Crystal & Space group & Case & Functional & Remark & Result \\
\hline
ZrMo4 & - & slab model of the (100) surface, approximately 7 Å thick, {210} in cubic notation, with niobium replacing the outermost molybdenum & optPBE-vdW & doubtful & density of states within about 0.2 eV of the Fermi level 1.026 states/eV per atom \\
Rh2Co & - & slab model of the (0001) surface, around 13 Å thick, {111} surface in the parent cubic setting & DFT-LDA & - & density of states within about 0.2 eV of the Fermi level 1.611 states/eV per atom; spin polarisation near the Fermi level -14.63 %; largest spin moment on one atom 1.579 μB \\
Zr3Ir2PdAl3 & P-62m, #189 & (10-10) facet, thickness t = 18.5 Å & HISS & - & density of states within about 0.2 eV of the Fermi level 0.421 states/eV per atom \\
ZrCoNiSn & F-43m, #216 & (110) facet, thickness t = 8.8 Å & r2SCAN meta-GGA & - & density of states within about 0.2 eV of the Fermi level 0.736 states/eV per atom \\
VMo4 & C2/m, #12 & (001) facet, thickness t = 5.3 Å & rMGGAC & - & density of states within about 0.2 eV of the Fermi level 0.906 states/eV per atom \\
Fe3Co4Ge2 & P-3m1, #164 & (0001) facet, thickness t = 14.8 Å & r2SCAN meta-GGA & - & density of states within about 0.2 eV of the Fermi level 0.304 states/eV per atom; spin polarisation near the Fermi level 23.30 %; largest spin moment on one atom 3.166 μB \\
LaIrPdGa2 & P4/nmm, #129 & (100) facet, thickness t = 4.3 Å & r2SCAN meta-GGA & doubtful & density of states within about 0.2 eV of the Fermi level 0.441 states/eV per atom \\
ordered In0.6Ga0.4Te & I4/mmm, #139 & (100) facet, thickness t = 8.6 Å & r2SCAN meta-GGA & doubtful & density of states within about 0.2 eV of the Fermi level 0.315 states/eV per atom \\
Ag5Al & P-62m, #189 & (10-10) facet, thickness t = 17.1 Å & HSEsol & - & density of states within about 0.2 eV of the Fermi level 0.242 states/eV per atom \\
Pt3Sn2 & Pnma, #62 & (001) facet, thickness t = 8.8 Å & HSE06 hybrid DFT & doubtful & density of states within about 0.2 eV of the Fermi level 0.432 states/eV per atom \\
Sc3Pt2Al & Immm & - & vdW-DF3-opt1 & - & density of states within about 0.2 eV of the Fermi level 0.665 states/eV per atom \\
Ta2Nb5 & R-3m & (0001) surface, 6.6 Å film & r2SCAN meta-GGA & - & density of states within about 0.2 eV of the Fermi level 1.082 states/eV per atom \\
CaPdAs2 & Cmcm, #63 & - & HSE03 & - & density of states within about 0.2 eV of the Fermi level 0.300 states/eV per atom \\
BaIrRhP2 & I-4m2 & (100) surface, 7.8 Å film & HSE06 hybrid DFT & - & density of states within about 0.2 eV of the Fermi level 0.244 states/eV per atom \\
UPt & R-3m, #166 & - & HSE06 hybrid DFT & - & density of states within about 0.2 eV of the Fermi level 0.892 states/eV per atom; spin polarisation near the Fermi level -7.83 %; largest spin moment on one atom 1.213 μB \\
Sc4HfAl2 & R-3m, #166 & (0001) facet, thickness t = 21.8 Å & LDA (VWN) & - & density of states within about 0.2 eV of the Fermi level 1.284 states/eV per atom \\
SrCu3 & R-3m & (11-20) surface, 8.3 Å film & r2SCAN meta-GGA & - & density of states within about 0.2 eV of the Fermi level 0.380 states/eV per atom \\
Pt2ZnSi2 & C2/m & - & DFT (PBEsol) & - & density of states within about 0.2 eV of the Fermi level 0.283 states/eV per atom \\
TiNi5 & - & slab model of the (010) surface, approximately 10 Å thick, with Au on the outermost Ni sites & optB86b-vdW & - & density of states within about 0.2 eV of the Fermi level 0.613 states/eV per atom \\
Ag4Al3 & Immm, #71 & (100) facet, thickness t = 7.6 Å & r²SCAN+SOC & - & density of states within about 0.2 eV of the Fermi level 0.289 states/eV per atom \\
BaCaZn & P4/mmm, #123 & - & r²SCAN+SOC & - & density of states within about 0.2 eV of the Fermi level 0.831 states/eV per atom \\
Ti7Cr6 & R-3m, #166 & (10-11) facet, thickness t = 4.1 Å & HSE06 hybrid DFT & - & density of states within about 0.2 eV of the Fermi level 0.918 states/eV per atom \\
TaNi6Cu5 & P2/m & (001) surface, 6.1 Å film & DFT (PBEsol) & doubtful & density of states within about 0.2 eV of the Fermi level 0.628 states/eV per atom \\
V5Si & Cmmm, #65 & (010) facet, thickness t = 6.1 Å & HSE06 hybrid DFT & - & density of states within about 0.2 eV of the Fermi level 1.022 states/eV per atom \\
Y2Cu6Al & P-3m1 & (10-10) surface, 13.9 Å film & SOGGA & doubtful & density of states within about 0.2 eV of the Fermi level 0.606 states/eV per atom \\
ZrPt4Pd & Cmcm, #63 & (010) facet, thickness t = 5.9 Å & HSE06 hybrid DFT & - & density of states within about 0.2 eV of the Fermi level 0.526 states/eV per atom \\
NiSnBi & - & (11-20) film, about 8 Å thick (on the ordered crystal's own axes), with Sb for the outermost Sn & HSE06 hybrid DFT & doubtful & density of states within about 0.2 eV of the Fermi level 0.324 states/eV per atom \\
Y2ScIn2 & P4/mbm, #127 & (100) facet, thickness t = 15.6 Å & DFT-LDA & - & density of states within about 0.2 eV of the Fermi level 1.225 states/eV per atom \\
Mo2CoNi & I4/mmm & (100) surface, 7.4 Å film & DFT-LDA & - & density of states within about 0.2 eV of the Fermi level 1.113 states/eV per atom; spin polarisation near the Fermi level -2.45 %; largest spin moment on one atom 0.401 μB \\
TiTa5W6 & Immm & (001) surface, 13.6 Å film & r²SCAN+SOC & - & density of states within about 0.2 eV of the Fermi level 0.958 states/eV per atom \\
CaLa2P & R-3m, #166 & (11-20) facet, thickness t = 4.0 Å & HSE06 hybrid DFT & - & density of states within about 0.2 eV of the Fermi level 0.988 states/eV per atom \\
NiAgAl3 & R3m, #160 & (11-20) facet, thickness t = 5.7 Å & HSE06 hybrid DFT & - & density of states within about 0.2 eV of the Fermi level 0.393 states/eV per atom \\